| Compound | Space group | System | Method | Remark | Result |
|---|---|---|---|---|---|
| rebonded SB steps on clean Si(001)-(2×1) | - | reaction SiH3Cl(g) → SiH2Cl* + H* (dissociative adsorption) at two neighbouring rebonded atoms at a step's foot (bare Si and bare Si), slab model with a 4.73 nm² lateral cell | HSE06-D3(BJ)//r2SCAN+rVV10 | not checked against measurements; the steps were kept buckled, though a level form with spins is lower in some methods | adsorption energy before reaction (negative if bound) -0.61 eV |
| monoclinic hafnium oxide | P2_1/c | substitutional Sn on the Hf site, N↑ − N↓ equivalent to 0 μB at q = 0 and 1 μB at q = -1 | HISS | one charge is never the lowest (negative U); such values missed their lab check | relaxation energy (charge 0, from the geometry of charge -1) 1.56 eV; Huang Rhys factor (charge 0, from the geometry of charge -1) 28; effective phonon energy (charge 0, along the 0/-1 configuration coordinate) 52 meV; effective phonon energy (charge -1, along the 0/-1 configuration coordinate) 42 meV |
| rhodium | Fm-3m | cleavage along a (111) plane doped with Li at Rh sites, 4.0 Li atoms/nm² (1 per 4 primitive surface cells), charge-neutral supercell, cleaved between atomic layers 2.19 Å apart | r2SCAN+rVV10 on r2SCAN geometries | not checked against measurements | change in the rigid work of separation per Li atom (from the pure crystal's) -0.41 eV; peak traction (in rigid separation, estimated at r2SCAN's peak opening) 34.1 GPa; relative change in the peak traction (from the pure crystal's, estimated at r2SCAN's peak opening) -8.0 % |
| trimethylgallium adsorbed on clean InP(110) | - | coverage 0.68 per nm², reacted: split into GaC2H6 (on P) and CH3 (on In), 1 Ga-C bond opened | r2SCAN+rVV10 | this method missed its lab check; other products may be lower | reactive adsorption energy from the gas (negative if exothermic) -1.37 eV |
| MoO adsorbed on Mo(110) precovered with 7.1 C per nm² | - | 1.12 nm² cell | optB88-vdW//rev-vdW-DF2 | the same calculation in rev-vdW-DF2 missed its lab check on clean surfaces; the surface itself rearranges; the layer rearranges into a higher form than its reference, and a lower one may exist; the layer has a lower arrangement that the search missed; the search may have missed a lower arrangement of the layer; may include a further rebuilding of the surface | formation energy (against Mo(s), H2O(g) and H2(g)) -2.28 eV; change in adsorption energy from the clean surface (positive if weaker) -1.87 eV |
| CH3C(CH3)NC(CH3)N adsorbed on Co/Si-terminated CoSi(100) | - | - | rev-vdW-DF2 | this method missed its lab check | formation energy (against CH4(g), NH3(g) and H2(g)) 4.18 eV |
| the gas-phase dissociation BCl3(NMe3) → BCl3 + NMe3 | - | - | PBE0-D3(BJ)//ωB97X-D3(BJ) | not checked against measurements | bond dissociation energy at 0 K 1.29 eV |
| CdLi2Pb | F-43m | r2SCAN-relaxed structure | r2SCAN+SOC | the lattice has imaginary phonons at 295 K in one or more functionals | ballistic conductance per area (across the (001) plane) 0.118 ×10¹⁵ S/m²; ballistic conductance per area (across the (110) plane) 0.121 ×10¹⁵ S/m²; ballistic conductance per area (across the (111) plane) 0.122 ×10¹⁵ S/m² |
| the gas-phase ion-pair formation e⁻ + MoMeF5 → MoMeF4⁺ + F⁻ + e⁻ | - | - | r2SCAN-D4//ωB97X-D3(BJ) | not checked against measurements; a ground state's spin is unsure | thermochemical threshold energy at 0 K 9.32 eV |
| gallium nitride | - | Ni interstitial, charge +1, spin 1/2, about Cs symmetry, nucleus: Ga with 4 N at 1.90 to 2.10 Å and 1 Ni at 2.31 Å, 2.31 Å from the atom with the most spin, mean of 2 alike | hybrid DFT (HSE06) | the sign means little, as η is near 1 | quadrupole coupling eQVzz/h of ⁶⁹Ga 33.6 MHz; field-gradient asymmetry η 0.93 |
| a polycrystalline CsCl-type RuAl interconnect line with a 1 nm nonconducting liner | - | trench twice as deep as wide, 295 K, diffuse walls, grain length a third of the conductor's width | PBEsol + a Boltzmann-Landauer line model | not checked against measurements; some of the line model's inputs missed their lab checks; the grain boundaries' resistance may not be converged; a grain boundary is taken without spin, though a magnetic state lies lower; another form of a grain boundary would change it | resistance per length (12 nm wide trench) 2290 Ω/μm |
| atomic N adsorbed on W(110), with half a layer of O in threefold hollows (2×1) | - | coverage of 0.88 × 10¹⁴ cm⁻² | rev-vdW-DF2 | a bond of the surface opens | shortest bond from adsorbate N to surface W 1.96 Å |
| methylated amorphous SiO2 (a model of SiOCH), with 2.8 Si-CH3 and 1.4 OH per nm² | - | reaction O-H* + Hf(NMe2)4 → O-Hf(NMe2)3* + HNMe2 (Hf(NMe2)4 = tetrakis(dimethylamido)hafnium), 1.45 nm² cell, gas at 10 Pa | transition-state theory on rev-vdW-DF2//r2SCAN+rVV10 | this method missed its lab check on sticking probabilities; an upper limit; no saddle was found; one patch of a glass that a learned potential made; the slab may have a lower form | log10 of the net rate per site in s⁻¹, ignoring competing reactions (150 °C) 4.1; log10 of the net rate per site in s⁻¹, ignoring competing reactions (250 °C) 4.1; log10 of the net rate per site in s⁻¹, ignoring competing reactions (350 °C) 4.0; log10 of the net rate per site in s⁻¹, ignoring competing reactions (450 °C) 4.0 |
| hydroxyl-terminated α-Al2O3(0001) (15.3 μ-OH/nm²) | - | band of the O-H stretch of hydrogen-bonded OH bonded to two Al and Hf (one mode per cell) at the reacting site after the step O-H* + Hf(OMe)4 → O-Hf(OMe)3* + MeOH, computational cell 1.4 nm² in area | r2SCAN+rVV10 | such values missed their lab check in r2SCAN+rVV10; the product may have lower forms; rough for a hydrogen-bonded group | anharmonic wavenumber (Morse estimate) 3427 cm-1 |
| B3-type AlN with cation-site occupancies of 12.5% Ca and 12.5% Zr | - | fully relaxed, single Al36Ca6Zr6N48 SQS | r2SCAN+rVV10 | - | volume per cation site 23.50 Å³ |
| the reaction Ru(C2H5)* → Ru(C2H4)* + H* on Ru(0001) | - | - | r2SCAN+rVV10//rev-vdW-DF2 | this method puts whole depositions too far uphill | reaction energy (each species adsorbed separately) -0.48 eV |
| Cl + V system (two neutral atoms in free space) | - | lowest-energy state found, classical scattering from the repulsive branch, as a function of c.m. collision energy | scalar-relativistic MP2 | not checked against measurements; less sure, as one determinant describes the pair poorly | momentum-transfer cross section (at 100 eV) 3.16 Å²; momentum-transfer cross section (at 300 eV) 1.88 Å²; momentum-transfer cross section (at 1000 eV) 0.918 Å²; momentum-transfer cross section (at 3000 eV) 0.414 Å² |
| the gas-phase ion-pair formation e⁻ + PbCl2 → PbCl⁺ + Cl⁻ + e⁻ | - | - | r2SCAN-D4//ωB97X-D3(BJ) | not checked against measurements | thermochemical threshold energy at 0 K 7.36 eV |
| O-doped wurtzite GaN with O on 12.5% of anion sites and charge-compensating vacancies on 4.17% of cation sites | - | variable-cell relaxation to zero stress, Ga46N42O6 supercell | r2SCAN+rVV10 | - | effective coordination number of Ga 4.0; mean bond length of Ga 1.934 Å; effective coordination number of N 4.0; mean bond length of N 1.940 Å; effective coordination number of O 2.8; mean bond length of O 1.879 Å |
| freestanding (101)-oriented Hf0.5Zr0.5O2 thin film 8 cation layers thick, cut from the ferroelectric orthorhombic Pca2_1 phase | - | polar c axis, layer-by-layer Hf/Zr ordering, 2 adsorbed H2O per face per 37 Å² surface unit cell | r2SCAN on r2SCAN+rVV10 geometries | not checked against measurements | energy of the crystal that it was cut from relative to the bulk monoclinic (P21/c) phase 54.6 meV per cation |
| titanium monosilicide | Pnma | H bound to the Ti vacancy, H adjacent to 3 Ti and 4 Si | r2SCAN+rVV10 on rescaled r2SCAN geometries | not checked against measurements | binding energy of interstitial H to the vacancy (positive if they attract, without zero-point energy) 0.26 eV; binding energy of interstitial H to the vacancy (positive if they attract, with zero-point energy from r2SCAN) 0.29 eV |
| B atom transfer from adsorbed BBB to the Si-terminated TaSi2(10-12) surface, leaving B2* | - | - | RPBE//rev-vdW-DF2 | the surface itself rearranges; the saddle has no imaginary mode on a rigid slab | activation barrier from the adsorbed reactant 0.42 eV |
| intermediate complex in the ligand exchange TaBr5 + AlH3 → TaHBr4 + AlH2Br in the gas phase | - | singlet, both breaking and forming bonds present | ωB97X-D3(BJ) | - | Al-Br distance (bond that the reaction forms) 2.40 Å; Al-Br Mayer bond order (bond that the reaction forms) 0.68 |
| gaseous LaCp2⁺ | - | singlet, cation of: bis(cyclopentadienyl)lanthanum | ωB97X-D3(BJ) | - | zero-point energy 4.602 eV |
| Cu | Fm-3m | Ti on Cu's site at the 1/2⟨110⟩ edge dislocation, Burgers vector 1/2⟨110⟩, line along ⟨112⟩, glide plane (111), one defect per 8.7 Å of line | RPBE on PBEsol geometries | the same calculation in r2SCAN missed its lab check | binding energy to the dislocation (positive if they attract) 0.17 eV |
| reaction WH2F2(g) + e⁻ → WHF2⁻(g) + H(g) | - | - | B2GP-PLYP-D3(BJ)//ωB97X-D3(BJ) | not checked against measurements; a ground state's spin is unsure | thermochemical threshold energy at 0 K 1.76 eV |
| gas-phase dissociation (SiMeCl2)2 → CH3SiCl2SiCl2 + CH3 | - | parent molecule: 1,1,2,2-tetrachloro-1,2-dimethyldisilane | ωB97M-V//ωB97X-D3(BJ) | not checked against measurements | bond dissociation energy at 0 K 3.88 eV |
| the aqueous equilibrium [NbO(OH)3(H2O)2] + C2H8O7P2 ⇌ [NbO(C2H6O7P2)(OH)(H2O)2] + 2 H2O | - | ligand, in any protonation state: 1-hydroxyethane-1,1-diphosphonate | LC-ωPBE-D3(BJ)/SMD//B3LYP-D4 with no outer waters | not checked against measurements, and ωB97M-V/SMD's mean absolute error on binding constants is 8.1 log units | log10 of the equilibrium constant at 25 °C 15.6 |
| ferroelectric Pca2_1 ZrO2(001) film sandwiched between Mo(110) electrodes under short-circuit conditions | - | film thickness 8 cation planes, BCC Mo electrodes strained to the film, sharp interfaces, single domain, cubic fluorite reference for P | TASK on r2SCAN+rVV10 geometries | not checked against measurements | out-of-plane electric field in the film (negative if it opposes the polarization) -1.1 MV/cm |
| amorphous InGaZnO4 of low density (5.24 g/cm³) | - | O atom (bonded to 2 In, 1 Ga and 1 Zn; 2.96 Å from the defect) at interstitial H (charge -1; as H on metal; nearest metals Zn at 1.7 Å, Zn at 1.8 Å, Zn at 2.9 Å, In at 3.0 Å and Ga at 3.6 Å) | LAK on r2SCAN geometries | such values missed their lab check; a learned potential made the glass; usually not the lowest form at this charge; includes a lasting rearrangement of the glass; the sign means little, as η is near 1 | quadrupole coupling C_Q of ¹⁷O -2.07 MHz |
| single He atom on a pristine freestanding 1H-WS2 monolayer | - | - | rev-vdW-DF2 on r2SCAN+rVV10 geometries | r2SCAN+rVV10 missed its lab check on the few such cases measured; partly strain, at r2SCAN+rVV10's lattice constant | energy relative to the free gas (at the transition state for passing through) 5.81 eV; barrier to pass through the sheet from its physisorption well 5.83 eV; barrier from its well within the opening to the highest point of its way through 0.082 eV |
| OH-terminated a-TiO2 (4.1 groups/nm²) following O–H* + Ru(tmm)(CO)3(g) → O–Ru(CO)3(tmm·H)* | - | reaction Ru(CO)3(tmm·H)* + H2 → RuH(CO)3* + tmm·H2, 1.46 nm² periodic slab, gas held at 10 Pa | transition-state theory on HSE06-D3(BJ)//r2SCAN+rVV10 | not checked against measurements; one patch of a glass that a learned potential made; with estimated vibrations | log10 of the rate constant of the reaction from the adsorbed state in s⁻¹ (250 °C) 0.0 |